With r²SCAN+rVV10, we obtain for a Sb atom (in C5H14OSbSiTe; bonded to O and Te, and to O of the surface) of the adsorbed product of the step O-Sb(OEt)2* + Te(SiMe3)2 → O-Sb(OEt)(Te(SiMe3))* + SiMe3(OEt) (earlier: Sb(OEt)3 binds at O-H and loses OEt as EtOH) on low-cristobalite SiO2 (101) facet terminated by single silanols at 4.9/nm² (coverage 0.61 per nm²) (remark: the product may have lower forms) a Sb–O bond length of 1.98 Å, a Sb–Te bond length of 2.76 Å, an adsorbate–surface Sb–O bond length of 1.95 Å and a perpendicular height above the outermost heavy atom of the adsorbate-free substrate of 1.5 Å.